Simulation summary

Ag2ZnGeS3Te [Cm, monoclinic] by r2SCAN+rVV10 (remark: doubtful: it includes the strain energy of another functional's geometry) -> ΔE_f -0.39 eV/atom
Sr2Pb4Te5S [C2/m] by optB88-vdW -> ΔE_f -0.96 eV/atom